## orthorhombic MoAg (space group Cmmm), -1.6% biaxial strain in the (100) plane
DFT-PBE results
remark: doubtful
strain energy per atom: 1.422 meV/atom

## rutile (titania), +2% uniaxial strain along [001], other dimensions held
MACE-MPA-0 (machine-learned potential) results
strain energy per atom: 5.684 meV/atom
uniaxial normal stress (compression negative): 8.424 GPa

## tetragonal Ga3AsSb2 (space group I-4m2), +1.5% biaxial strain in the (001) plane
DFT (LDA) results
strain energy per atom: 3.078 meV/atom
average of the two in-plane principal stresses (tension taken as positive): 1.336 GPa

## CdZnGeO4 (space group Imma), +0.5% biaxial strain in the (010) plane
MACE-MPA-0 (machine-learned potential) results
strain energy per atom: 0.437 meV/atom
average of the two in-plane principal stresses (tension taken as positive): 1.152 GPa

## orthorhombic TiWSi4 (space group F222), +1.6% biaxial strain in the (001) plane, other dimensions held
PET-OMAD-S (machine-learned potential) results
strain energy per atom: 8.082 meV/atom
average of the two in-plane principal stresses (tension taken as positive): 5.705 GPa

## 14H-SiC (space group P3m1), +1.6% uniaxial strain along [1-100]
DFT (r2SCAN) results
strain energy per atom: 3.973 meV/atom
uniaxial normal stress (compression negative): 7.803 GPa

## YSc2AlN4 (space group Cm), -0.75% biaxial strain in the (100) plane
PET-OMAD-S (machine-learned potential) results
strain energy per atom: 1.803 meV/atom
average of the two in-plane principal stresses (tension taken as positive): -3.330 GPa

## MnRh2O4 (space group Fd-3m), +4.5% shear strain between [001] and [110]
DFT-PBE results
strain energy per atom: 3.728 meV/atom
τ_shear: 2.305 GPa

## Sn (space group Fm-3m), -1.2% uniaxial strain along [111]
GFN1-xTB (tight binding) results
strain energy per atom: 2.607 meV/atom
uniaxial normal stress (compression negative): -3.341 GPa

## orthorhombic HFeO2 (space group Pmn21), +4.5% shear strain between [100] and [001]
MACE-MPA-0 (machine-learned potential) results
strain energy per atom: 3.016 meV/atom
τ_shear: 2.449 GPa

## SiSn (space group Cm), -3% uniaxial strain along [010]
GFN1-xTB (tight binding) results
strain energy per atom: 5.389 meV/atom
uniaxial normal stress (compression negative): -1.864 GPa

## trigonal ordered K1.5Na0.5CrO4 (space group P-3m1), +3% uniaxial strain along [0001]
DFT-PBEsol results
strain energy per atom: 2.376 meV/atom
uniaxial normal stress (compression negative): 1.701 GPa

## MgPtTiO4 (space group Imma), +2% uniaxial strain along [001], other dimensions held
MACE-MPA-0 (machine-learned potential) results
strain energy per atom: 1.475 meV/atom
uniaxial normal stress (compression negative): 1.994 GPa

## Sr3P4 (space group Fdd2), +1.5% uniaxial strain along [001]
DFT-PBEsol results
strain energy per atom: 1.188 meV/atom
uniaxial normal stress (compression negative): 1.088 GPa

## rhombohedral V2WNb2C5 (space group R-3m), +2% biaxial strain in the (0001) plane, other dimensions held
PET-OMAD-S (machine-learned potential) results
strain energy per atom: 15.74 meV/atom
average of the two in-plane principal stresses (tension taken as positive): 12.17 GPa

## Ba3TaTi2O9 (space group Cmmm), -1% uniaxial strain along [001]
DFT-PBEsol results
strain energy per atom: 1.192 meV/atom
uniaxial normal stress (compression negative): -2.994 GPa